{"compound": "Ge2STe", "space_group": "No. 8", "system": "biaxially strained by +1% in the (001) plane", "method": "PBE", "hole mass (harmonic mean over directions) [m_e]": 0.310, "energy relative to the unstrained cell [meV/atom]": 0.872, "mean in-plane stress, positive in tension [GPa]": 0.525}